Calculated properties

Compound, Symmetry, Functional, ΔE_f [eV per atom], experiment
mercury telluride, "P4/mcc, #124", r2SCAN, -0.07, HgTe (F-43m): formation enthalpy -33.9 kJ/mol (298 K)